Formula  Space group  Functional  Average volume per atom [Å³ per atom]
rubidium sodium arsenide (Rb₃Na₃As₂)  #166  LDA  34.0
MgCd2Bi2  P-3m1  WC  28.2
Sc2SbBi  P63/mmc  r²SCAN  26.5
Zr-In-Al compound Zr₂InAl  #119  mBEEF  20.8
La-Ag-Pt-Al compound LaAgPt₂Al₂  #66  PET-OMat-S (machine-learned potential)  19.1
TiIrPdCu  F-43m  PET-OMAD-S (machine-learned potential)  13.7
CsKRb₂Mg₄As₄  #107  vdW-DF2  30.9
calcium copper aluminum silicide (Ca₃CuAl₃Si₂)  #189  MACE-MPA-0 (machine-learned potential)  19.8